Ca2Al2S2Se3 (No. 164) was studied in r2SCAN+D3(BJ), where its electron effective mass m* equals 0.24 m₀.
Ga3AlPSb3 (No. 25) was studied in HSE06, where its electron effective mass m* equals 0.15 m₀.
Mg4TaNbN6 (No. 8) was studied in LDA, where its electron effective mass m* equals 0.89 m₀.
Within r2SCAN+D3(BJ), HfTiSnS6 (R3) is found to have an electron effective mass m* of 0.85 m₀.
Within HSE06, Sn5GeS2Se2Te2 (No. 8) is found to have an electron effective mass m* of 0.12 m₀.
Within r2SCAN, BaCaBeSb2 (Cmc21) is found to have an electron effective mass m* of 0.36 m₀.
Within r2SCAN, Mg2Zn2Se3Te (No. 5) is found to have an electron effective mass m* of 0.18 m₀.
Within TASK, LiZrNO (No. 59) (remark: doubtful) is found to have an electron effective mass m* of 0.77 m₀.
Within r2SCAN, CsRbTe2 (No. 26) is found to have an electron effective mass m* of 1.07 m₀.
Within PBEsol, Sr3Y4O9 (R3) is found to have an electron effective mass m* of 0.43 m₀.
Within PBEsol, Ba3Mg3AsP2H3 (No. 146) is found to have an electron effective mass m* of 0.30 m₀.
MgCdZn2S4 (No. 121) was studied in PBEsol, where its electron effective mass m* equals 0.18 m₀.
Within PBEsol+D3(BJ), CsRbZnSe (No. 216) is found to have an electron effective mass m* of 0.29 m₀.
Within PBEsol, KBa2TlI6 (R3) (remark: doubtful) is found to have an electron effective mass m* of 1.23 m₀.
LiSn2I5 (C2) was studied in PBEsol, where its electron effective mass m* equals 0.20 m₀.
Within PBEsol, Cu2CdSiSe4 (No. 121) is found to have an electron effective mass m* of 0.05 m₀.
Within PBEsol, RbKSe (No. 216) is found to have an electron effective mass m* of 0.31 m₀.
Within r2SCAN+SOC, ScGaAlN3 (No. 164) is found to have an electron effective mass m* of 0.43 m₀.
Within HSE06, Ag2ZnGeS4 (Pc) is found to have an electron effective mass m* of 0.20 m₀.
Within TASK, LuFCl2 (C2/c) is found to have an electron effective mass m* of 1.01 m₀.
Within HLE17, Ag2AlAsS4 (P1) is found to have an electron effective mass m* of 0.77 m₀.
CaMg5Se6 (No. 12) was studied in LDA, where its electron effective mass m* equals 0.34 m₀.
K3MgZnBiO6 (No. 5) was studied in r2SCAN+rVV10, where its electron effective mass m* equals 0.45 m₀.